An O atom (bonded to 2 Si at 1.59 to 1.66 Å with an angle of 167°; 2.6 Å from the defect's centre; 0.3 Å into the amorphous Si2N2O from the interface) at an O vacancy (charge 0; 0.1 Å into the Si from the interface) in a stack of Si2N2O on (001) silicon was studied in PBEsol ΔSCF on HSE06 geometries (remark: atoms' shifts narrowly missed their lab check; one small model of the interface), where its O 1s chemical shift from the average binding energy in the bulk-like region of the amorphous Si2N2O in the absence of the defect equals 0.07 eV, its initial-state O 1s CLS vs. the mean line of the defect-free a-Si2N2O interior equals 0.59 eV and its screening contribution to the O 1s binding-energy shift with respect to the average inside the a-Si2N2O without the defect equals -0.52 eV.

the tetragonal (P42/nmc) phase of Hf0.25Zr0.75O2 doped with Gd on 12.5% of cation sites, with 3.12% of the O sites vacant for charge compensation (relaxed lattice parameters and positions (zero stress), one Zr21Hf7Gd4O62 SQS, no configurational averaging) was studied in DFT (r2SCAN) (remark: the same calculation in r2SCAN+rVV10 missed its lab check; the polar phase is strongly distorted; a more distorted form of the stress-free polar phase is lower), where its ΔE relative to the polar Pca2_1 phase equals -46.9 meV per formula unit.